Task: estimate the ωB97M-V//r²SCAN+rVV10 with a CCSD(T) cluster correction result for the reaction SiH4(g) + Cl* → H* + SiH3Cl(g) (exchange with a surface group; the two bonds swap partners) at a surface Si atom on chlorine-passivated silicon (001) 2×1 surface at −1.5% strain parallel to the surface (lateral cell area of 2.29 nm²) (remark: not checked against measurements).
Answer: activation energy with respect to the adsorbed reactant 1.78 eV, apparent activation energy (TS relative to the separated reactants) 1.63 eV and E$_a$,rev (from adsorbed products) 1.61 eV

Task: estimate the optB88-vdW//r²SCAN+rVV10 result for the reaction Mo(NtBu)2(NMe2)* + H2 → MoH(NtBu)2* + HNMe2 on amorphous SiO$_2$ slab with a surface OH density of 4.1 nm⁻² after a single ligand exchange between (NtBu)2(NMe2)2Mo and O-H* giving O-Mo(NtBu)2(NMe2)* and Me2NH (slab cell with a surface area of 1.45 nm²) (remark: not checked against measurements; one patch of a glass that a learned potential made; the slab has a lower form).
Answer: energy barrier with respect to the adsorbed state 1.30 eV, apparent barrier (transition state vs. separated reactants) 1.20 eV, reaction energy from the separated reactants to the adsorbed products -0.14 eV, energy of the separated products relative to the separated reactants 0.93 eV and by-product desorption energy 1.07 eV

Task: estimate the RPBE//r²SCAN+rVV10 result for the reaction Si2H6(g) → SiH3* + SiH3* (dissociative adsorption) at two bonded surface atoms (bare Ge and bare Ge) on otherwise H-covered Si(110) (1.25 nm² cell) (remark: r2SCAN+rVV10 missed its lab check on barriers).
Answer: activation energy with respect to the adsorbed reactant 0.94 eV, apparent activation energy (TS relative to the separated reactants) 1.18 eV, reverse activation barrier E$_a$(rev) 2.09 eV and overall activation energy, largest rise from any state to a later one 1.18 eV